{"compound": "TaNbO4", "space_group": "P21", "method": "HSE06", "theoretical band gap [eV]": 1.12}
{"compound": "AgRb₃O", "space_group": "P6₃/mmc, hexagonal", "method": "HSE06", "theoretical band gap [eV]": 1.87}
{"compound": "LaRuSiO5", "space_group": "P21", "system": "no spin", "method": "r2SCAN", "theoretical band gap [eV]": 0.58}
{"compound": "CaBe2As2", "space_group": "P-3m1", "method": "HSE06", "theoretical band gap [eV]": 1.26}
{"compound": "cobalt(III) oxyhydroxide", "space_group": "Pmn2₁, orthorhombic", "method": "HSE06", "theoretical band gap [eV]": 3.40}
{"compound": "Tb3FeNi2C3", "space_group": "Cccm", "method": "r2SCAN", "remark": "4f levels left out", "theoretical band gap [eV]": 0.00}
{"compound": "NbGd₂O₅", "space_group": "C2/m, monoclinic", "method": "r2SCAN", "theoretical band gap [eV]": 1.25}
{"compound": "Zr3FeB4", "space_group": "Pmmm", "system": "no spin", "method": "r2SCAN", "theoretical band gap [eV]": 0.00}
{"compound": "PaInBa₂O₆", "space_group": "I4/m, tetragonal", "method": "r2SCANh", "theoretical band gap [eV]": 4.71}
{"compound": "MoNbBaKO₆", "space_group": "Fddd, orthorhombic", "method": "r2SCAN", "theoretical band gap [eV]": 0.00}
{"compound": "Hf₄N₃", "space_group": "R3m, rhombohedral", "method": "r2SCAN", "theoretical band gap [eV]": 0.00}
{"compound": "Mo₄Li₃O₅N₃", "space_group": "C2/m, monoclinic", "method": "r2SCANh", "theoretical band gap [eV]": 1.19}
{"compound": "ZrCd₂Na₂O₅", "space_group": "P1̄, triclinic", "method": "HSE06", "theoretical band gap [eV]": 3.30}
{"compound": "SeI₂O₆", "space_group": "C2/c, monoclinic", "method": "HSE06", "theoretical band gap [eV]": 3.05}
{"compound": "MoCsO₃F", "space_group": "I4̄2m, tetragonal", "method": "HSE06", "theoretical band gap [eV]": 2.88}
{"compound": "Mg₂NBr", "space_group": "R3̄m, rhombohedral", "method": "r2SCAN", "theoretical band gap [eV]": 2.81}
{"compound": "CdScCeH₇", "space_group": "P1, triclinic", "method": "r2SCAN+rVV10", "theoretical band gap [eV]": 0.00}
{"compound": "Li₅N", "space_group": "C2/c, monoclinic", "method": "r2SCAN", "theoretical band gap [eV]": 0.00}
{"compound": "SnPbCs", "space_group": "I4̄2m, tetragonal", "method": "HSE06", "theoretical band gap [eV]": 0.61}
{"compound": "Gd₄KH₃Br₈", "space_group": "P6̄m2, hexagonal", "method": "HSE06", "theoretical band gap [eV]": 1.06}
{"compound": "HfCu₂O₄", "space_group": "P2/c, monoclinic", "method": "r2SCAN", "theoretical band gap [eV]": 1.16}
{"compound": "HoGaBr6", "space_group": "P21/c", "method": "r2SCAN+rVV10", "remark": "4f levels left out", "theoretical band gap [eV]": 3.55}
{"compound": "ZnCu₂V", "space_group": "Pmma, orthorhombic", "method": "r2SCAN", "theoretical band gap [eV]": 0.00}
{"compound": "Hg₂Li₁₀S₇", "space_group": "Fmm2, orthorhombic", "method": "HSEsol", "theoretical band gap [eV]": 3.62}